Computed values

[PBEsol] HfZrTi2O8 (C222), +1.6% uniaxial strain along [001], other dimensions held: average electron effective mass = 0.77 m₀